Simulation summary

Crystal; Space group; System; Theory; Remark; Result
amorphous InGaZnO4 of low density (5.53 g/cm³); -; "In atom (with a share of the trapped electrons; neighbours O at 2.10, 2.18, 2.34 and 2.35 Å; nearest metal In at 3.03 Å; 3.65 Å from the defect) at interstitial H (charge -1; as a hydroxyl; nearest metals Ga at 2.4 Å, In at 2.8 Å, In at 2.8 Å, Ga at 2.9 Å and Zn at 2.9 Å)"; LAK ΔSCF on r²SCAN geometries; "not checked against measurements; a learned potential made the glass; it may ionize in a larger cell; metals trap two of the electrons, and in HSE06 such forms are almost never as stable as charge +1; includes a lasting rearrangement of the glass; without the cell's charged background, about 0.2 eV higher per unit of positive charge"; In 3d core-level binding energy shift relative to the In average in the defect-free film -0.39 eV
bixbyite indium(III) oxide; Ia-3, No. 206; Ga–N complex (Ga_In–N_O), charge -1, on the In site with 6 O at 2.18 Å, atom: In with 1 N at 2.16 Å and 5 O at 2.16 to 2.29 Å, 2.2 Å from the defect; r²SCAN ΔSCF; such values missed their lab check, which had only other elements; "In 3d core-level shift relative to the same site in the perfect crystal -0.70 eV; In 3d core-level shift with respect to the site-averaged pristine bulk value -0.68 eV; initial-state term of ΔE_B(In 3d) (defective minus perfect crystal, same site) -0.58 eV; screening contribution to the In 3d binding-energy shift with respect to the corresponding site in the pristine crystal -0.12 eV"
amorphous In-Ga-Zn-O (In:Ga:Zn = 3:1:2); -; "In atom (with a share of the trapped electrons; neighbours O at 2.24, 2.24, 2.26, 2.26 and 2.30 Å; nearest metal In at 3.07 Å; 1.87 Å from the defect) at an O vacancy (charge 0; the missing O was bonded to 3 In; nearest metals In at 1.3 Å, In at 1.9 Å, In at 2.6 Å, In at 3.6 Å and Zn at 3.8 Å)"; HSE06 ΔSCF on r²SCAN geometries; "not checked against measurements; a learned potential made the glass"; In 3d core-level binding energy shift relative to the In average in the defect-free film -0.26 eV